{"formula": "α-Sn", "sg": "Fd-3m", "xc": "PET-OMAD-S (machine-learned potential)", "K_0 [GPa]": 42, "lab value": "bulk modulus = 42.5 GPa (semiconducting form)"}
{"formula": "V₃WO₈", "sg": "P2/m", "xc": "SevenNet-l3i5 (machine-learned potential)", "remark": "doubtful: it relaxed to a cell whose proportions differ from the given one's by over 8%", "K_0 [GPa]": 187}
{"formula": "Sc₃GaAs₄", "sg": "P3m1", "xc": "DFT-PBEsol", "K_0 [GPa]": 61}
{"formula": "LaBiAl2O6", "sg": "P4/mmm", "xc": "SevenNet-0 (machine-learned potential)", "K_0 [GPa]": 198}
{"formula": "NaCl-type ScP", "xc": "DFT-PBEsol", "K_0 [GPa]": 105}
{"formula": "K₃As", "sg": "P6₃/mmc", "xc": "DFT (LDA)", "K_0 [GPa]": 19}
{"formula": "TaMnP", "sg": "P4/nmm", "xc": "PET-OMat-S (machine-learned potential)", "K_0 [GPa]": 216}
{"formula": "double perovskite Cs2InBiBr6", "sg": "Fm-3m", "xc": "DFT-PBE", "K_0 [GPa]": 20}
{"formula": "γ-CuBr", "sg": "F-43m", "xc": "rSCAN", "K_0 [GPa]": 49, "lab value": "bulk modulus = 39 GPa (zincblende)"}
{"formula": "PbHgTe₂", "sg": "R3̄m", "xc": "vdW-DF-cx", "K_0 [GPa]": 50}
{"formula": "ZrMoSi2", "sg": "Pmmm", "xc": "PET-OMAD-S (machine-learned potential)", "K_0 [GPa]": 161}
{"formula": "Ti₆InAlC₂", "sg": "P4/mmm", "xc": "PET-OMAD-S (machine-learned potential)", "K_0 [GPa]": 146}
{"formula": "Ga₂Al₂P₃Sb", "sg": "Pm", "xc": "DFT (LDA)", "K_0 [GPa]": 79}
{"formula": "Pt2Ti2GeSi3", "sg": "Pm", "xc": "PET-OMat-S (machine-learned potential)", "K_0 [GPa]": 129}
{"formula": "CoPt₃SiGe₃", "sg": "Pm", "xc": "MACE-MPA-0 (machine-learned potential)", "K_0 [GPa]": 160}
{"formula": "LiZnP", "sg": "F4̄3m", "xc": "MACE-MPA-0 (machine-learned potential)", "K_0 [GPa]": 70}
{"formula": "face-centered cubic Ir", "xc": "DFT-PBEsol", "K_0 [GPa]": 392, "lab value": "bulk modulus = 355 GPa (fcc)"}
{"formula": "GeO2", "sg": "C2/m", "xc": "SevenNet-l3i5 (machine-learned potential)", "K_0 [GPa]": 162, "lab value": "GeO2 (rutile, P42/mnm): bulk modulus = 265 GPa"}
{"formula": "SrCdAsBr", "sg": "Pmm2", "xc": "DFT-PBEsol", "K_0 [GPa]": 20}
{"formula": "CuPb4Se4S4", "sg": "R3m", "xc": "PET-MAD-S 1.6 (machine-learned potential)", "K_0 [GPa]": 41}
{"formula": "WHf₂SiO₈", "sg": "P2", "xc": "CHGNet 0.3.0 (machine-learned potential)", "K_0 [GPa]": 196}
{"formula": "rock-salt CsF", "xc": "DFT (LDA)", "K_0 [GPa]": 34, "lab value": "bulk modulus = 23.5 GPa (NaCl structure, 298 K, adiabatic)"}
{"formula": "GeSSe", "sg": "P3m1", "xc": "r2SCAN+D3(BJ)", "K_0 [GPa]": 40}
{"formula": "ordered InAs₀.₅Sb₀.₅", "sg": "P4̄m2", "xc": "revPBE", "K_0 [GPa]": 40}
{"formula": "Pb3S2Se", "sg": "I4/mmm", "xc": "SevenNet-l3i5 (machine-learned potential)", "K_0 [GPa]": 50}
{"formula": "hexagonal CdTe", "xc": "Stillinger-Weber (force field)", "K_0 [GPa]": 43, "lab value": "CdTe (cubic ZnS type, F-43m): bulk modulus = 42 GPa (mean cation polyhedral modulus, equals crystal's by symmetry)"}
{"formula": "B₂NP", "sg": "P6̄m2", "xc": "GFN1-xTB (tight binding)", "remark": "doubtful: it relaxed to a cell whose proportions differ from the given one's by over 8%", "K_0 [GPa]": 108}
{"formula": "InGaPSb", "sg": "R3m", "xc": "PET-OMat-S (machine-learned potential)", "K_0 [GPa]": 50}
{"formula": "Ag₅CuSb₂", "sg": "Pmm2", "xc": "PET-MAD-S 1.6 (machine-learned potential)", "K_0 [GPa]": 88}
{"formula": "AuBiP2O7", "sg": "C2", "xc": "MACE-MPA-0 (machine-learned potential)", "K_0 [GPa]": 60}
{"formula": "W3Ge2Si4", "sg": "Fmm2", "xc": "MACE-MPA-0 (machine-learned potential)", "K_0 [GPa]": 255}
{"formula": "Fe₂IrPdNi₄", "sg": "Pmmm", "xc": "PET-OMat-S (machine-learned potential)", "K_0 [GPa]": 179}